compound & symmetry & method & ΔE$_f$ [eV/atom] \\
\hline
Al$_{25}$Y$_2$N$_{27}$ & Imm2 & DFT-r2SCAN & -1.54 \\
CdHg$_8$PbTl$_2$Rb$_4$S$_{16}$ & F222 & DFT-r2SCAN & -0.54 \\
Ta3IrGe2C & Fd-3m & DFT-PBEsol & -0.55 \\
Ta$_2$CaO$_6$ & Pbcn & DFT-r2SCAN & -3.27 \\